We ran PBE on a sheet of ZrPtS2Se2 and found that its hole eff. mass (directional harmonic avg.) is 0.359 m_e.

We ran LDA on wurtzite BP and found that its hole eff. mass (directional harmonic avg.) is 0.375 m_e.

When Al4Sb3As [P-43m] is calculated with PBE, the hole eff. mass (directional harmonic avg.) is 0.165 m_e, the shear modulus (VRH average) is 30.88 GPa, the Young's modulus E in the Hill approximation is 77.56 GPa, the C11 is 82.07 GPa and the C12 is 38.44 GPa.

When corundum-type In2O3 is calculated with PBE (remark: doubtful), the hole eff. mass (directional harmonic avg.) is 1.626 m_e.

We ran PBE on InAlN2 [P-6m2] (at the lattice parameters of ScAlN2) and found that its hole eff. mass (directional harmonic avg.) is 0.606 m_e.

When MgB2ZrO6 [R-3] is calculated with PBEsol, the hole eff. mass (directional harmonic avg.) is 2.232 m_e, the shear modulus (VRH average) is 77.34 GPa, the Young's modulus E in the Hill approximation is 196.9 GPa, the C11 is 306.1 GPa and the C12 is 101.8 GPa.

When Sc3InO6 [R3] is calculated with mBJ (remark: doubtful), the hole eff. mass (directional harmonic avg.) is 2.485 m_e.

When Al4PAsSb2 [Pm] is calculated with LDA, the hole eff. mass (directional harmonic avg.) is 0.331 m_e.